| crystal | space group | method | calculated band gap [eV] |
|---|---|---|---|
| PtScLiGe | F-43m | hybrid DFT (HSE06) | 1.3 |
| VSnF5 | Immm | hybrid DFT (HSE06) | 3.4 |
| UBeBaN3 | P21/m | hybrid DFT (HSE06) | 2.3 |
| Sc5Ni2Pt | I4/mcm | DFT (r2SCAN) | 0.0 |
| CuSnB2O6 | P-1 | hybrid DFT (HSE06) | 4.1 |
| Sr(OH)Cl·2H2O | P4/nmm | hybrid DFT (HSE06) | 6.8 |
| C8H10CoN4O6S2 | P-1 | hybrid DFT (HSE06) | 3.7 |
| KLiRuF6 | P312 | hybrid DFT (HSE06) | 2.5 |
| TcK2N3 | Cmcm | hybrid DFT (HSE06) | 1.2 |
| K6Co2O5 | P42/mnm | r2SCAN+U | 2.0 |
| GaAg2Ba | P63/mmc | DFT (r2SCAN) | 0.0 |
| CaRa3F8 | I4/mmm | hybrid DFT (HSE06) | 7.7 |
| Na3AsSe4 | I-43m | hybrid DFT (HSE06) | 1.4 |
| SrNa2F4 | I41/amd | hybrid DFT (HSE06) | 8.4 |
| In6PbCl8 | R-3 | r2SCAN+rVV10 | 2.7 |
| Cd4PbO5 | I4/m | hybrid DFT (HSE06) | 1.5 |
| BiLaSb | Cmcm | r2SCAN+rVV10 | 0.0 |
| ThCs2F6 | Immm | hybrid DFT (HSE06) | 8.5 |
| C13H13Br3O3 | P-1 | hybrid DFT (HSE06) | 4.4 |
| CoNiCa2N2 | Pmmm | hybrid DFT (HSE06) | 0.8 |
| Sc2LaP3 | P-3m1 | hybrid DFT (HSE06) | 0.0 |
| Cs2Au3Tl | Pmma | hybrid DFT (HSE06) | 0.0 |
| CrPO4 (chromium phosphate) | Pnma | r2SCAN+U | 2.5 |
| In4HgP4S | R3m | GW (G0W0 from r2SCAN) | 1.2 |
| LaAgGe2S6 | C2/c | hybrid DFT (HSE06) | 2.5 |
| Cs3NaMo2S8 | P-3m1 | hybrid DFT (HSE06) | 2.5 |
| Na2MnIn2O6 | C2/m | hybrid DFT (HSE06) | 3.7 |
| AlOBr | Pca21 | hybrid DFT (HSE06) | 4.4 |
| MoYRa2O6 | Immm | hybrid DFT (HSE06) | 1.0 |
| In3RhSr3Ge2 | P-62m | hybrid DFT (HSE06) | 0.0 |
| Na2CaThSe4 | P2/m | r2SCAN+rVV10 | 2.3 |
| Al3Ir | P42/mnm | hybrid DFT (HSE06) | 0.0 |